r2SCAN molecular dynamics run on H-terminated Si(111) (one H per surface Si atom), recoil ejection of H from the surface, velocity given to the outermost H atom at 25° from the outward normal, random unshadowed azimuth, 1 H-Si bond to the surface, 1.15 nm² cell, T = 0 K (remark: this method missed its lab check on differences between elements' cohesive energies; from the kinematics of one elastic head-on hit from behind, so not a sputtering threshold) finished: minimum He ion energy to give the threshold recoil = 5.73 eV, minimum Ne ion energy to give the threshold recoil = 20.3 eV, minimum Ar ion energy to give the threshold recoil = 38.4 eV, minimum Kr ion energy to give the threshold recoil = 78.5 eV, minimum Xe ion energy to give the threshold recoil = 122 eV, minimum electron energy to give the threshold recoil = 1.69 keV